With PBEsol, we obtain for tetragonal ordered CdCuAs₀.₇₅P₀.₂₅ (space group I4mm, #107) (lattice fixed to that of Mg₄Cu₄As₃P) a lowest zone-centre optic mode frequency (negative when imaginary) of 44.20 cm^-1.